bare RuAl(110) surface, ordered monolayer of the thiol C7H8S (R-SH → RS* + ½ H2, R = benzyl), packing density 3.99 molecules/nm², 2 per supercell / rev-vdW-DF2 (remark: this kind of calculation missed its lab check; r2SCAN+rVV10's magnetism here may be an artefact) / monolayer thickness (top atom of the uncoated surface to top atom of the molecules, excluding H): 6.6 Å